Calculated properties

## tetragonal ordered V₃In₀.₅Ga₀.₅(112) slab (space group P4/mmm, No. 123)
r²SCAN results
E_surf: 2.16 J m⁻²

## orthorhombic CrSeAt (space group Pmmn, No. 59)
r²SCAN+rVV10 results
bulk modulus B0: 29 GPa

## orthorhombic TaNF₂ (space group Pmc2₁, No. 26)
r²SCAN+rVV10 results
formation enthalpy: -2.48 eV/atom

## cubic Hf₁₂W₃Ir₄₉ (space group Fm-3m, No. 225)
r²SCAN results
net magnetization: 0.00 μ_B/atom